First-principles data

The reaction O-H* + Ru(EtCp)(dmpd) → O-Ru(EtCp)* + Hdmpd (Ru(EtCp)(dmpd) = (2,4-dimethylpentadienyl)(ethylcyclopentadienyl)ruthenium) at a full inhibitor layer of bis(dimethylamino)dimethylsilane (bound by SiMe2(NMe2)2 + H* → SiC4H12N* + C2H7N; 0.7 per nm²) on methylated a-SiO2 (SiOCH model) with 2.8 Si-CH3 and 1.4 OH per nm² (10 Pa gas pressure, 1.45 nm² cell) was studied in transition-state theory on rev-vdW-DF2//r2SCAN+rVV10 (remark: not checked against measurements; from a constrained structure, not a true saddle; one patch of a glass that a learned potential made; the slab may have a lower form; the top may be a constrained point on the way into the layer; with estimated vibrations), where its base-10 logarithm of the per-site net rate in s⁻¹ at 150 °C, assuming no competing reactions equals -18.3, its base-10 logarithm of the per-site net rate in s⁻¹ at 250 °C, assuming no competing reactions equals -14.0 and its base-10 logarithm of the per-site net rate in s⁻¹ at 350 °C, assuming no competing reactions equals -11.7.